With r2SCAN meta-GGA, we obtain for an O atom (bonded to 1 Ga and 2 Zn; 3.81 Å from the defect) at interstitial H (charge +1; as a hydroxyl; nearest metals In at 2.4 Å, Zn at 2.5 Å, Zn at 2.6 Å, In at 2.6 Å and Ga at 2.7 Å) in a-InGaZnO4 (remark: such values missed their lab check; a learned potential made the glass; the sign means little, as η is near 1) a ¹⁷O quadrupole coupling constant (C_Q) of 2.42 MHz and a quadrupolar asymmetry parameter ηQ of 0.90.